Computed values

## VTiO₄ [Cmmm], (0 1 0) slab, 9.8-Å-thick slab
GGA-PBEsol results
E_vac − E_F: 5.24 eV

## In₂Pd, thin (010)-oriented layer, t_film ≈ 7 Å, surface ∥ parent {100}_tet, Sn replacing the outermost In
WC results
E_vac − E_F: 4.14 eV